Computed values

When orthorhombic AgPtZn2 [Pmmm] is calculated with PBEsol, the density of states within about 0.2 eV of the Fermi energy is 0.307 states/eV per atom, the mean Fermi velocity ⟨vF⟩ is 9.307 10⁵ m/s, the G_VRH is 43.91 GPa, the polycrystalline Young's modulus (Hill) is 119.9 GPa, the ħω_p (directional average) is 7.541 eV and the orientationally averaged ρλ figure of merit is 9.436 10⁻¹⁶ Ω m².
When rhombohedral ordered In0.25Ga0.25Al0.5N [R-3m] (-1% uniaxial strain along [0001]) is calculated with PET-OMAD-S+D3(BJ) (machine-learned potential), the cell volume per atom is 9.4 Å³/atom.
We ran r2SCAN on triclinic zinc metagermanate (ZnGeO3) [P-1] (on the lattice of ZnTiO3) (remark: without LO-TO splitting) and found that its highest-frequency Γ mode without LO–TO splitting is 812 1/cm.
When Ba2NiPdO6 [P-3m1] is calculated with r2SCAN, the mean clamped-ion dielectric constant is 5.446 and the n∞ (orientational average) is 2.334.
We ran LDA on ZrVIr [Imma] and found that its density of states within about 0.2 eV of the Fermi energy is 0.783 states/eV per atom.
When orthorhombic PtAu2 [Immm] (on the lattice of Rh2Pt) is calculated with PBEsol, the density of states within about 0.2 eV of the Fermi energy is 0.345 states/eV per atom, the mean Fermi velocity ⟨vF⟩ is 9.078 10⁵ m/s, the ħω_p (directional average) is 7.770 eV and the orientationally averaged ρλ figure of merit is 8.276 10⁻¹⁶ Ω m².
We ran r2SCAN on tetragonal GaZn2PN4 [I-4] (remark: without LO-TO splitting) and found that its highest-frequency Γ mode without LO–TO splitting is 884 1/cm.
When WRh [P4/mmm] is calculated with PET-OMat-S (machine-learned potential), the E_form is -0.16 eV atom⁻¹.